Task: estimate the PBEsol on HSE06 geometries result for Pd_Al in α-Al2O3 (R-3c, #167) (charge -2, spin 1/2, about C1 symmetry, nucleus: O with 3 Al at 1.78 to 1.88 Å and 1 Pd at 2.41 Å, 2.41 Å from the atom with the most spin).
Answer: isotropic ¹⁷O hyperfine coupling a -12.5 MHz, axial ¹⁷O hyperfine coupling b (A∥ = a + 2b) -4.49 MHz, quadrupole coupling eQVzz/h of ¹⁷O 2.71 MHz and net spin on the atom (in its Voronoi cell) 0.025 electrons

Task: estimate the PBE0-D3(BJ)/SMD//B3LYP-D4 result for the aqueous cleavage of the Si-Si bond of SiH-Si at a corner of a ten-atom cage cut from silicon and capped with H, as on a (111) face (a cluster model of silicon) by HF2⁻ with NH4⁺ (3 further explicit waters, etchant at 1 mol/L, its parts already together, an alternative to the lowest path found, direct path with no adduct) (remark: this method missed its lab check).
Answer: Gibbs energy barrier at 25 °C (largest rise from the reactants or any minimum reached first) 128.1 kJ/mol

Q: What does BEEF-vdW + harmonic transition-state theory on rescaled rev-vdW-DF2 geometries and vibrations give for inward diffusion of O at the Ni/Si-terminated NiSi(010) surface (axes b < a < c, 1.7 O atoms/nm², from its most stable site on the surface to that up to 2.15 Å deep) (remark: not checked against measurements; a whole plane shifted sideways, so it may depend on the slab's size; a lower route may have been missed; rough, as the saddle is mainly a motion of other atoms)?
A: The log10 of the rate constant in s⁻¹ (200 °C) is -24.4, the log10 of the rate constant in s⁻¹ (300 °C) is -17.9 and the log10 of the rate constant in s⁻¹ (400 °C) is -13.3.

Q: What does ωB97M-V/C-PCM//B3LYP-D4 give for Si–N bond cleavage in the silicon nitride cluster model Si(NHSiH3)2(OH)-NHSiH3 by F⁻ with NH4⁺ in aqueous solution (3 further explicit waters, etchant at 1 mol/L, its parts already together, associative path) (remark: this method missed its lab check)?
A: The Gibbs energy of the first transition state relative to the separated reactants (Si-F forms, 25 °C) is 49.7 kJ/mol, the Gibbs energy of the first intermediate relative to the separated reactants (adduct, 25 °C) is 34.8 kJ/mol, the Gibbs energy of the second transition state relative to the separated reactants (H transfer, 25 °C) is 48.8 kJ/mol, the Gibbs energy of the second intermediate relative to the separated reactants (adduct, 25 °C) is 18.2 kJ/mol and the Gibbs energy of the third transition state relative to the separated reactants (Si-N breaks, 25 °C) is 23.1 kJ/mol.

Q: What does HISS give for Si_3≡Si• near SiO2 on Si0.75Ge0.25(001) strained to the Si lattice (0.8 Å into the Si0.75Ge0.25 from interface 2, total charge +1, reaction: Si-H → bare Si + H on a nearby anion) (remark: one path at one site in one model; the same calculation in HSE06 missed its lab check)?
A: The energy of the final state relative to the neutral passivated site alone and a hole at the valence edge of Si0.75Ge0.25 is 2.13 eV.

Q: What does a collision-limit estimate on r²SCAN-D4//PBE0-D3(BJ) give for the gas-phase reaction MoCl5(PH3) → MoCl5 + PH3 (remark: not checked against measurements)?
A: The log10 of an upper bound on the high-pressure rate constant in s⁻¹ (200 °C) is 11.4 and the log10 of an upper bound on the high-pressure rate constant in s⁻¹ (300 °C) is 12.5.

Q: What does rev-vdW-DF2 give for solid Fe(C9H14P)(C5H5) (C9H14P has SMILES CC(C)(C)[PH+]=C1C=CC=C1) (molecular crystal, space group P212121, 4 formula units per primitive cell) (remark: this method missed its lab check on differences between like compounds; probably too high, as the crystal has no thermal expansion or disorder)?
A: The sublimation entropy at 298 K and 1 bar is 227 J/(mol K).

Task: estimate the r²SCAN on HSE06 geometries result for Au on In's site in bixbyite In2O3 (Ia-3) (charge +1, spin 1/2, on the In site with 6 O at a mean 2.18 Å, about Ci symmetry, nucleus: In with 6 O at 2.11 to 2.23 Å, 3.84 Å from the atom with the most spin, mean of 2 alike) (remark: this charge is never the stable one).
Answer: quadrupole coupling eQVzz/h of ¹¹⁵In -132 MHz and net spin on the atom (in its Voronoi cell) 0.001 electrons

Q: What does r²SCAN+rVV10 give for the etch step (*O)2SiF2 + HF(g) + NH3(g) → (*O)SiF3 + *OH + NH3(g) (HF breaking the Si-O back bond, with NH3 as the proton's relay; once the site has reacted with 1 HF) on α-quartz SiO2(10-10) with 7.6 vicinal silanols per nm² (1.31 nm² cell) (remark: not checked against measurements; a better way to the gas may need less)?
A: The desorption energy of the gaseous product is 0.67 eV.

Task: estimate the r²SCAN ΔSCF result for an In atom (with a share of the trapped electrons; neighbours O at 2.13, 2.15, 2.18 and 2.20 Å; nearest metal In at 2.81 Å; 4.08 Å from the defect) at interstitial H (charge -1; as a hydroxyl; nearest metals In at 2.4 Å, In at 2.5 Å, In at 2.6 Å, Zn at 2.6 Å and In at 2.9 Å) in amorphous ternary oxide containing indium and zinc in a mole ratio of 2 to 1 (remark: not checked against measurements; a learned potential made the glass; the structure isn't a minimum in HSE06; it may ionize in a larger cell; metals trap two of the electrons, and in HSE06 such forms are almost never as stable as charge +1; includes a lasting rearrangement of the glass; without the cell's charged background, about 0.2 eV higher per unit of positive charge).
Answer: core-level In 3d binding-energy shift (relative to its element's mean in the defect-free film) -0.49 eV

Task: estimate the r²SCAN+rVV10 result for the reaction Si-N + CH3OH → Si-OCH3 + H-N of one molecule with one Si-N bond in a-SiBCN (8 at.% H, Si28B24N54C8H10 supercell) (at one 1.79 Å bond picked as typical, with the attacked Si bonded to 4 N, and the leaving N to 3 Si at angles of 114° and 132° to the bond, at the transition state) (remark: the glass is a bond-switching model; other bonds change too; the attacked bond doesn't fully break).
Answer: Bader charge of the attacked Si 3.06 e, Bader charge of the leaving N -2.18 e, Bader charge of the molecule's O -1.31 e and Bader charge of the transferred H 0.54 e

Task: estimate the r2SCAN result for an O atom (bonded to 3 In and 1 Ga; to 2 In and 1 Ga without the defect; 2.80 Å from the defect) at an O vacancy (charge 0; the missing O was bonded to 4 In; nearest metals In at 2.0 Å, In at 2.1 Å, In at 2.2 Å, In at 2.6 Å and Ga at 3.5 Å) in amorphous phase of In-Ga-Zn-O with 3:1:2 cation stoichiometry (remark: not checked against measurements; a learned potential made the glass; includes a lasting rearrangement of the glass; with the core hole its sign may differ).
Answer: initial-state O 1s binding-energy shift (relative to its element's mean in the defect-free film) 0.10 eV and initial-state O 1s binding-energy shift (relative to the same atom without the defect) 0.05 eV

Task: estimate the PBEsol on HSE06 geometries result for the (Au_Si + Mn_i) complex in Si (charge 0, spin 2, about Cs symmetry, nucleus: Si with 4 Si at 2.33 to 2.36 Å, 4.83 Å from the atom with the most spin, mean of 2 alike) (remark: sensitive to the k-mesh; the isotropic part lacks core polarization).
Answer: isotropic ²⁹Si hyperfine coupling a -9.42 MHz and axial ²⁹Si hyperfine coupling b (A∥ = a + 2b) -1.10 MHz

Q: What does harmonic transition-state theory on RPBE//rev-vdW-DF2 give for the reaction Zr(N(CH3)2)4* → Zr(CH3NCH2)(N(CH3)2)3* + H* on Al-terminated D023-ZrAl3(110) (remark: the barrier may be too low, as DFT didn't follow the whole path)?
A: The log10 of the forward rate constant in s⁻¹ (200 °C) is 4.7, the log10 of the forward rate constant in s⁻¹ (300 °C) is 6.2, the log10 of the forward rate constant in s⁻¹ (400 °C) is 7.2, the log10 of the backward rate constant in s⁻¹ (300 °C, per site at unit coverages) is 3.4 and the log10 of the reaction probability per collision from the gas (300 °C) is -16.8.

Task: estimate the PBEsol result for a single zinc atom on the (110) face of molybdenum (unreacted with the surface) (remark: the same calculation in r2SCAN+rVV10 missed its lab check).
Answer: binding energy against the free atom (positive if bound) 1.82 eV

Task: estimate the harmonic transition-state theory on rev-vdW-DF2 result for the reaction Ta(NH3)(Cp)* → Ta(NH2)(Cp)* + H* on N-terminated ε-TaN(10-11) (remark: this method missed its lab check on barriers; the barrier may be far too high, as the path may not begin at the reactant's lowest pose).
Answer: log10 of the forward rate constant in s⁻¹ (200 °C) 6.2, log10 of the forward rate constant in s⁻¹ (300 °C) 7.7, log10 of the forward rate constant in s⁻¹ (400 °C) 8.7 and log10 of the backward rate constant in s⁻¹ (300 °C, per site at unit coverages) -6.0